First-principles data

When the band of the rock of CH3 bonded to Si (mixed with the antisymmetric Si-C stretch of CH3 bonded to Si; the 2nd highest in wavenumber of 3 such; 2 modes per cell) at the reacting site before the step O-SiMe3* + HfCl4 → O-HfCl3* + SiMe3Cl (earlier: SiMe3(NMe2) binds at O-H and loses NMe2 as HNMe2) on α-cristobalite SiO2(101) with 4.9 single silanols per nm² (1.6 nm² cell) is calculated with PBEsol (remark: not checked against measurements; rough, from few k-points), the total in-plane IR intensity per cell (both components added) is 86 km/mol.